Computed values

[PBE0-D3(BJ)//ωB97X-D3(BJ)] gas-phase dissociative ionization e⁻ + La(OH)(OiPr)2 → La(OH)(OiPr) + OiPr⁺ (rearranged) + 2 e⁻ (remark: not checked against measurements): 0 K thermochemical threshold energy = 10.16 eV
[CCSD(T)//ωB97X-D3(BJ)] the gas-phase dissociative ionization e⁻ + NbBr5 → NbBr4 + Br⁺ + 2 e⁻ (remark: not checked against measurements): 0 K thermochemical threshold energy = 13.82 eV
[r²SCAN-D4//ωB97X-D3(BJ)] gas-phase ion-pair formation e⁻ + V(NtBu)Br3 → VBr3⁻ + NtBu⁺ (rearranged) + e⁻ (remark: not checked against measurements; the double hybrid and the other functionals disagree): 0 K thermochemical threshold energy = 7.30 eV
[B2GP-PLYP-D3(BJ)//ωB97X-D3(BJ)] gas-phase dissociative electron attachment e⁻ + SiCl3(hfac) → SiCl2(hfac) + Cl⁻, hfac: hexafluoroacetylacetonato (remark: not checked against measurements): 0 K thermochemical threshold energy = -1.04 eV
[ωB97M-V//ωB97X-D3(BJ)] gas-phase dissociative electron attachment e⁻ + GaCp3 → GaCp2 + Cp⁻ (remark: not checked against measurements): 0 K thermochemical threshold energy = 0.74 eV
[CCSD(T)//ωB97X-D3(BJ)] gas-phase ion-pair formation e⁻ + InCl2(NMe3) → InCl2⁻ + NMe3⁺ + e⁻ (remark: not checked against measurements): 0 K thermochemical threshold energy = 5.68 eV
[B2GP-PLYP-D3(BJ)//ωB97X-D3(BJ)] gas-phase dissociative electron attachment e⁻ + BBr3(NHMe2) → BBr2(NHMe2)⁻ + Br (remark: not checked against measurements): 0 K thermochemical threshold energy = 3.81 eV
[B2GP-PLYP-D3(BJ)//ωB97X-D3(BJ)] the gas-phase ion-pair formation e⁻ + HfH(NMe2) → HfH⁻ + NMe2⁺ (rearranged) + e⁻ (remark: not checked against measurements; the spin-orbit correction may lower a closed shell slightly too much): 0 K thermochemical threshold energy = 9.72 eV